First-principles data

[r²SCAN with spin–orbit coupling] NiPt (space group I41/amd, no. 141): magnetic anisotropy constant = -6.41 MJ/m³, magnetic anisotropy energy = -1.1 meV per magnetic atom
[r²SCAN with spin–orbit coupling] MgMnRh2 (space group P4/mmm, no. 123): magnetic anisotropy constant = 0.098 MJ/m³, magnetic anisotropy energy = 0.035 meV per magnetic atom
[r²SCAN with spin–orbit coupling] YScMgCo (space group P4mm, no. 99): magnetic anisotropy constant = -0.036 MJ/m³, magnetic anisotropy energy = -0.020 meV per magnetic atom
[r²SCAN with spin–orbit coupling] Mo2NiPd6 (space group Fmmm, no. 69): magnetic anisotropy constant = 0.14 MJ/m³, magnetic anisotropy energy = 0.11 meV per magnetic atom
[r²SCAN with spin–orbit coupling] Fe5Co6Ge (space group Immm, no. 71): magnetic anisotropy constant = 0.14 MJ/m³, magnetic anisotropy energy = 0.011 meV per magnetic atom, magnetic anisotropy field = 0.16 T, magnetic hardness parameter = 0.19, bound on the energy product = 257 kJ/m³
[r²SCAN with spin–orbit coupling] CdI2-type VI2 (space group P-3m1, no. 164): magnetic anisotropy constant = 0.019 MJ/m³, magnetic anisotropy energy = 0.012 meV per magnetic atom
[r²SCAN with spin–orbit coupling] CaFe3Si2 (space group P63/mmc): magnetic anisotropy constant = 0.34 MJ/m³, magnetic anisotropy energy = 0.067 meV per magnetic atom, magnetic anisotropy field = 1.2 T, magnetic hardness parameter = 0.90, bound on the energy product = 107 kJ/m³
[r²SCAN with spin–orbit coupling] V3P2 (space group Pnma): magnetic anisotropy constant = 0.053 MJ/m³, magnetic anisotropy energy = 0.0071 meV per magnetic atom
[r²SCAN with spin–orbit coupling] Cs2TlVF6 (space group R-3m, no. 166): magnetic anisotropy constant = -0.11 MJ/m³, magnetic anisotropy energy = -0.14 meV per magnetic atom
[r²SCAN with spin–orbit coupling] MnTe (space group P21/m, no. 11): magnetic anisotropy constant = 0.10 MJ/m³, magnetic anisotropy energy = 0.035 meV per magnetic atom
[r²SCAN with spin–orbit coupling] MnN (space group F-43m, no. 216): magnetic anisotropy constant = -0.46 MJ/m³, magnetic anisotropy energy = -0.063 meV per magnetic atom
[r²SCAN with spin–orbit coupling] Cs2LiCrH6 (space group P-3m1): magnetic anisotropy constant = 0.0073 MJ/m³, magnetic anisotropy energy = 0.0078 meV per magnetic atom
[r²SCAN with spin–orbit coupling] FePt6Al (space group P4/mmm): magnetic anisotropy constant = 0.52 MJ/m³, magnetic anisotropy energy = 0.38 meV per magnetic atom
[r²SCAN with spin–orbit coupling] Fe2CoRh6 (space group Fmmm, no. 69): magnetic anisotropy constant = 0.28 MJ/m³, magnetic anisotropy energy = 0.071 meV per magnetic atom
[r²SCAN with spin–orbit coupling] Zr4FeCo3 (space group I4/mmm, no. 139): magnetic anisotropy constant = -0.12 MJ/m³, magnetic anisotropy energy = -0.026 meV per magnetic atom
[r²SCAN with spin–orbit coupling] V2CrCo (space group P4/mmm, no. 123): magnetic anisotropy constant = 0.065 MJ/m³, magnetic anisotropy energy = 0.0050 meV per magnetic atom, magnetic anisotropy field = 0.57 T, magnetic hardness parameter = 0.99, bound on the energy product = 17 kJ/m³
[r²SCAN with spin–orbit coupling] CaFe2Si3 (space group Cmcm, no. 63): magnetic anisotropy constant = 0.058 MJ/m³, magnetic anisotropy energy = 0.016 meV per magnetic atom
[r²SCAN with spin–orbit coupling] Ta4Fe5Zn (space group P4/mmm, no. 123): magnetic anisotropy constant = -1.42 MJ/m³, magnetic anisotropy energy = -0.25 meV per magnetic atom
[r²SCAN with spin–orbit coupling] Ti3CrIr2 (space group P4/mmm, no. 123): magnetic anisotropy constant = -1.16 MJ/m³, magnetic anisotropy energy = -0.63 meV per magnetic atom
[r²SCAN with spin–orbit coupling] La2CoCuN (space group P4/mmm): magnetic anisotropy constant = 0.013 MJ/m³, magnetic anisotropy energy = 0.0081 meV per magnetic atom
[r²SCAN with spin–orbit coupling] MnNi9In2 (space group P4/mmm, no. 123): magnetic anisotropy constant = 0.070 MJ/m³, magnetic anisotropy energy = 0.011 meV per magnetic atom, magnetic anisotropy field = 0.29 T, magnetic hardness parameter = 0.49, bound on the energy product = 72 kJ/m³
[r²SCAN with spin–orbit coupling] NaBiMnCl6 (space group P-31c, no. 163): magnetic anisotropy constant = 0.0025 MJ/m³, magnetic anisotropy energy = 0.0037 meV per magnetic atom
[r²SCAN with spin–orbit coupling] NiPtAg2 (space group P4mm, no. 99): magnetic anisotropy constant = 1.37 MJ/m³, magnetic anisotropy energy = 0.52 meV per magnetic atom
[r²SCAN with spin–orbit coupling] ZrMoCr (space group Imma, no. 74): magnetic anisotropy constant = 0.41 MJ/m³, magnetic anisotropy energy = 0.13 meV per magnetic atom